Simulation summary

compound	space group	case	theory	remark	result
short-circuited Rh(001)/BaTiO3(001)/Rh(001) capacitor with a tetragonal P4mm film	-	17 cation planes thick, ending in BaO, fcc Rh strained to fit the film, abrupt single-domain model, planes counted from the interface that the polarization points away from	r²SCAN+rVV10	not checked against measurements	mean cation Bader charge in cation plane 13 1.56 e; mean cation Bader charge in cation plane 14 2.28 e; mean cation Bader charge in cation plane 15 1.57 e; mean cation Bader charge in cation plane 16 2.27 e; mean cation Bader charge in cation plane 17 1.52 e
O at the asymmetric 33.6° grain boundary (-2 -13 5)/(-3 -3 2) (Σ33) in bcc Mo	-	most stable arrangement found, 2.86 solute atoms per nm²	DFT-PBEsol	not checked against measurements	segregation energy from its most stable site in bulk Mo (negative if bound) (mean per solute atom) -2.79 eV
amorphous InGaZnO4 generated with a cooling rate of 3 K/ps	-	Ga atom (bonded to 4 O; 3.18 Å from the defect) at an O vacancy (charge +2; the missing O was bonded to 1 In, 1 Ga and 1 Zn; nearest metals Zn at 2.2 Å, Ga at 2.5 Å, In at 2.7 Å, Ga at 3.2 Å and In at 3.4 Å)	DFT-r2SCAN	not checked against measurements; a learned potential made the glass; without the cell's charged background, about 0.2 eV higher per unit of positive charge; with the core hole its sign may differ	initial-state Ga 1s binding-energy shift (relative to its element's mean in the defect-free film) 0.12 eV; initial-state Ga 1s binding-energy shift (relative to the same atom without the defect) 0.15 eV
wurtzite AlN with Mg on 8.33% of the cation sites and Si on 8.33% of the cation sites	-	(0001) film at -1% biaxial strain, one quasi-random Al40Mg4Si4N48 cell, single domain	r²SCAN+rVV10	not checked against measurements	elastic constant C11 411 GPa; elastic constant C12 151 GPa; elastic constant C13 108 GPa; elastic constant C33 391 GPa; elastic constant C44 113 GPa
ZnO	-	manganese substituting for zinc (Mn_Zn), net spin moment: 4 μB for charge +1, 5 μB for charge 0	DFT-r2SCAN	such values missed their lab check	effective phonon energy (charge +1, along the +1/0 configuration coordinate) 34 meV; relaxation energy (charge 0, from the geometry of charge +1) 0.90 eV; Huang Rhys factor (charge 0, from the geometry of charge +1) 23; effective phonon energy (charge 0, along the +1/0 configuration coordinate) 34 meV
clean Cu(111)	-	reaction HfCp(NMe2)3 → C11H22HfN3* + H* (by C-H scission; HfCp(NMe2)3 = (cyclopentadienyl)tris(dimethylamido)hafnium) at a full inhibitor layer of benzenethiol (bound by PhSH → C6H5S* + ½ H2; 5.4 per nm²), 1.48 nm² supercell	r²SCAN+rVV10	not checked against measurements; a surface atom is drawn up, over an unknown barrier; from a constrained structure, not a true saddle; its electronic state is in doubt	transition-state energy (relative to the separated reactants) 3.28 eV; activation barrier (from the adsorbed state) 3.93 eV; shift of the transition-state energy by the inhibitor (inhibited less uninhibited surface, each at its best site) 3.92 eV
a-InGaZnO (In:Ga:Zn = 2:1:1)	-	In atom (neighbours O at 2.07, 2.09, 2.19, 2.27 and 2.32 Å; nearest metal Ga at 2.97 Å; 2.39 Å from the defect) at an O vacancy holding one H (charge 0; as H on metal; the missing O was bonded to 3 In and 1 Zn; nearest metals In at 1.8 Å, Zn at 2.1 Å, In at 2.2 Å, In at 2.4 Å and Ga at 3.3 Å)	DFT-r2SCAN	a learned potential made the glass; it may ionize in a larger cell; this form is never the stable one in HSE06	net s spin on the atom (in its PAW sphere) 0.062 electrons; net p spin on the atom (in its PAW sphere) 0.045 electrons; net d spin on the atom (in its PAW sphere) 0.011 electrons
intermediate in the gas-phase ligand-exchange reaction SiF4 + Al(CH3)2Cl → SiClF3 + Al(CH3)2F	-	total spin 0, having both the existing and the new bonds	ωB97M-V//ωB97X-D3(BJ)	not checked against measurements	enthalpy at 298 K relative to the separated reactants 8.4 kJ/mol
gaseous RuMeCl⁺	-	quartet, cation of: chloro(methyl)ruthenium	ωB97X-D3(BJ)	-	Ru-C distance 1.990 Å; Ru-Cl distance 2.121 Å; C-Ru-Cl angle 102 degrees
decomposition Al(C2H5)I* → Al(C2H5)* + I* over Al-terminated γ-TiAl(110)	-	-	harmonic transition-state theory on RPBE//rev-vdW-DF2	-	log10 of the forward rate constant in s⁻¹ (200 °C) 11.9; log10 of the forward rate constant in s⁻¹ (300 °C) 12.0; log10 of the forward rate constant in s⁻¹ (400 °C) 12.1; log10 of the backward rate constant in s⁻¹ (300 °C, per site at unit coverages) 11.4
polar orthorhombic HfO2	Pca2_1, no. 29	nitrogen–silicon complex (N_O–Si_Hf), ground-state structure at each charge state q	DFT-HSE06	not checked against measurements	change in formation energy at a hydrostatic volume change of -1.5% (charge +3, Fermi level at the valence band top) -45 meV; change in formation energy at a hydrostatic volume change of +1.5% (charge +3, Fermi level at the valence band top) 14 meV; change in formation energy at -2% biaxial strain in the (001) plane (charge +3, Fermi level at the valence band top) 95 meV; change in formation energy at +2% biaxial strain in the (001) plane (charge +3, Fermi level at the valence band top) -187 meV; change in formation energy at -1% strain under uniaxial stress along [100] (charge +3, Fermi level at the valence band top) 21 meV; change in formation energy at +1% strain under uniaxial stress along [100] (charge +3, Fermi level at the valence band top) -28 meV
4H-SiC (P63mc) with Te on 1.56% of the Si sites (7.6×10²⁰ cm⁻³)	-	periodic array of neutral dopants, site beside 4 C (hexagonal), at the undoped r2SCAN lattice, site symmetry 3m, no spin-orbit coupling	DFT-r2SCAN	not checked against measurements; another form is close in energy, and other methods may prefer it	calculated mean energy of the Te p level in the gap (above the valence band edge) 1.85 eV; calculated bottom of the Te p level in the gap (above the valence band edge) 1.59 eV; calculated top of the Te p level in the gap (above the valence band edge) 1.94 eV; filling of the Te p level in the gap 100 %; share on Te of the Te p level in the gap 33 %
V_O defect in the interface region of a-HfO2 on a-InGaZnO4	-	a-InGaZnO4 side, 0.1 Å from interface 2, local coordination 2 Hf + 1 In + 1 Zn	DFT-r2SCAN	one site in one model; shallow levels aren't counted; a nearby site is lower; a lower state of another sort isn't counted; a lower structure may be missing	stable charge across the gap of amorphous InGaZnO4 2 e
Si impurity in the Σ5 (001) twist GB of fcc Ir	-	most energetically favourable site, 1 impurity atom per 0.74 nm²	DFT-r2SCAN	-	shortest Si-Ir distance from the solute 2.37 Å; Bader charge of the Si solute 1.20 e; Voronoi volume of the Si solute 14.3 Å³
monoclinic CuAl (001)	C2/m, no. 12	outer planes as cut: AlCu/Al/Cu/Cu at depths of 0.0/0.1/1.3/1.4 Å, axes: 12.1 × 4.1 × 6.9 Å	r²SCAN+rVV10//rev-vdW-DF2	not checked against measurements	work function 3.99 eV
Ni(cyclo[C(CHCH3)CHCHCHCH])(EtCp) adsorbed on Si-terminated NiSi2(111)	-	-	r²SCAN+rVV10//rev-vdW-DF2	the same calculation in rev-vdW-DF2 missed its lab check	formation energy (against Ni(s), CH4(g) and H2(g)) 15.16 eV
vacant O site in amorphous In–Ga oxide (In:Ga = 2:1)	-	number of atoms: 180, sample index: 4	DFT-HSE06	a learned potential made the glass; not checked against measurements; the RPA puts such levels lower in energy	transition level below conduction band (+2/0, between each charge's most stable site) -0.63 eV
cubic RuAl	Pm-3m, no. 221	iron substituting for aluminum (Fe_Al)	DFT-PBEsol	-	local magnetic moment of the Fe defect atom along the cell's 2.37 μB
4H-SiC	P6_3mc, no. 186	boron–hydrogen complex (B_Si–H_i), 4H polytype, charge -1, spin 1/2, on the hexagonal site of Si, about C3v symmetry, nucleus: Si with 4 C at 1.88 to 1.91 Å, 3.09 Å from the atom with the most spin, mean of 6 alike	r²SCAN on HSE06 geometries	the isotropic part lacks core polarization	isotropic ²⁹Si hyperfine coupling a -10.7 MHz; axial ²⁹Si hyperfine coupling b (A∥ = a + 2b) -1.82 MHz
gas-phase electron-impact dissociative ionization InCl(OH) + e⁻ → OH⁺ + InCl + 2e⁻	-	-	PBE0-D3(BJ)//ωB97X-D3(BJ)	not checked against measurements	thermochemical threshold energy at 0 K 14.55 eV
silicon dangling bond back-bonded to three oxygen atoms near the interface of SiO2 with Si0.75Ge0.25(110) coherently strained to Si	-	4.3 angstroms inside the SiO2 (amorphous) from interface 2	TASK	one site in one model; one charge is only metastable; the same calculation in HSE06 missed its lab check	transition level above valence band of Si0.75Ge0.25 (+1/0) -0.27 eV; transition level above valence band of Si0.75Ge0.25 (0/-1) 1.83 eV
OH adsorbed on hydroxylated β-Ga2O3(010), with 5.8 terminal OH and 5.8 bridging OH per nm²	-	non-dissociative adsorption, θ = 0.73 nm⁻²	rev-vdW-DF2//r²SCAN+rVV10	not checked against measurements	adsorption energy (negative if bound) -1.18 eV
freestanding ZrO2 membrane with (001) faces and 2 cation layers, derived from the monoclinic P21/c polymorph	-	nothing adsorbed on either face	PBEsol on r²SCAN+rVV10 geometries	not checked against measurements; it may have no barrier to the lower form; only metastable	surface energy (mean of both faces) 1.73 J/m2; energy relative to the bulk monoclinic (P21/c) phase 1446.8 meV per cation; magnitude of the difference between its faces' vacuum levels 0.04 eV
the aqueous cleavage of the Si-O bond of Si(OH)3-OSiH3 (a cluster model of SiO2) by water	-	3 further explicit waters, in pure water, associative path	PBE0-D3(BJ)/SMD//B3LYP-D4	this method missed its lab check	Gibbs energy of the reactant complex relative to the separated reactants (25 °C) 5.3 kJ/mol; Gibbs energy of the first intermediate relative to the separated reactants (adduct, 25 °C) 55.7 kJ/mol; Gibbs energy of the second intermediate relative to the separated reactants (adduct, 25 °C) 79.7 kJ/mol; Gibbs energy of the third intermediate relative to the separated reactants (adduct, 25 °C) 74.1 kJ/mol; Gibbs energy of the fourth transition state relative to the separated reactants (Si-O breaks, 25 °C) 78.5 kJ/mol; Gibbs energy of the product complex relative to the separated reactants (25 °C) 20.0 kJ/mol